DFT results

1. a-SiO₂ slab with 4.1 surface OH per nm², (cyclopentadienyl)indium adsorbed on a full inhibitor layer of (dimethylamino)trimethylsilane (bound by SiMe3(NMe2) + H* → SiC3H9* + C2H7N; 2.8 per nm²), A = 1.45 nm² per cell: rev-vdW-DF2//r²SCAN+rVV10 (remark: not checked against measurements; one patch of a glass that a learned potential made; the slab has a lower form) non-dissociative adsorption energy (negative if bound) -0.38 eV
2. a-InGaZnO₄ slab with 6.9 surface OH per nm², HfCl4 adsorbed on a full inhibitor layer of (dimethylamino)trimethylsilane (bound by SiMe3(NMe2) + H* → SiC3H9* + C2H7N; 3.4 per nm²), A = 1.16 nm² per cell: ωB97M-V//r²SCAN+rVV10 (remark: not checked against measurements; one patch of a glass that a learned potential made; the slab has a lower form) non-dissociative adsorption energy (negative if bound) -0.43 eV
3. a-Al₂O₃ slab with 7.2 surface OH per nm², MoCl5 adsorbed on a full inhibitor layer of CF3COOH (bound by CF3COOH + OH* → C2O2F3* + H2O; 3.6 per nm²), A = 1.11 nm² per cell: HSE06-D3(BJ)//r²SCAN+rVV10 (remark: not checked against measurements; includes a rearrangement of the surface; one patch of a glass that a learned potential made; the slab has a lower form) non-dissociative adsorption energy (negative if bound) -0.76 eV
4. amorphous Si3N4 with 4.3 NH2 and 4.3 NH per nm², MoO2Cl2 adsorbed on a full inhibitor layer of butylamine (bound by BuNH2 → C4H11N*; 1.7 per nm²), less one molecule per cell,, 1.16 nm² cell: r²SCAN+rVV10 (remark: not checked against measurements; one patch of a glass that a learned potential made; the slab has a lower form) non-dissociative adsorption energy (negative if bound) -1.69 eV
5. bare Ru(0001), TaCl5 adsorbed, 1.01 nm² cell: rev-vdW-DF2//r²SCAN+rVV10 (remark: this method missed its lab check on desorption) non-dissociative adsorption energy (negative if bound) -3.48 eV
6. clean W(110) surface, bis(ethylcyclopentadienyl)ruthenium adsorbed on a full inhibitor layer of (dimethylamino)trimethylsilane (bound by SiMe3(NMe2) → SiC5H14N* + ½ H2; 2.0 per nm²), less one molecule per cell,, A = 1.48 nm² per cell: r²SCAN+rVV10 (remark: not checked against measurements) non-dissociative adsorption energy (negative if bound) -1.39 eV
7. amorphous HfO2 with 6.7 OH per nm², bis(cyclopentadienyl)dimethylhafnium adsorbed on a full inhibitor layer of acetylacetone (enol) (bound by Hacac + OH* → C5H7O2* + H2O; 3.3 per nm²), less one molecule per cell,, 1.19 nm² cell: r²SCAN+rVV10 (remark: not checked against measurements; one patch of a glass that a learned potential made) non-dissociative adsorption energy (negative if bound) -0.62 eV
8. clean TiN(100) surface, MoO2Cl2 adsorbed, A = 1.16 nm² per cell: RPBE//r²SCAN+rVV10 (remark: not checked against measurements) non-dissociative adsorption energy (negative if bound) -2.44 eV